Within RPBE//r2SCAN+rVV10, the reaction Mg-O-H* + TiCl4 → Mg-O-TiCl3* + HCl (next cycle's ligand exchange; following O-H* + MgCp2 → O-Mg(C5H5)* + CpH and then O-Mg(C5H5)* + H2O → O-Mg(OH)* + CpH; the grafted Mg is bonded to two O and one OH of the surface) on (101) surface of α-cristobalite SiO2 with 4.9 Q³ silanols per nm² (computational cell spanning 1.63 nm^2) (remark: not checked against measurements; includes a rearrangement of the surface; other bonds change too; the reference surface relaxed to a lower form; the starting fragment isn't quite the equation's) is found to have an adsorption energy E_ads of the reactant (negative = exothermic) of -0.29 eV.